Calculated properties

compound; space group; case; method; result
ordered Mg₀.₇₅Hg₀.₂₅S; Cmmm; substitutional As impurity at the S site (next to 2 Hg and 4 Mg), sublattice concentration 1/16; BLYP; computed gap between filled and empty levels 0.000 eV
VMoAs₄ (010); Cm; 9.8 Å thin film; DFT (r2SCAN); density of states within about 0.2 eV of the Fermi level 0.434 states/eV per atom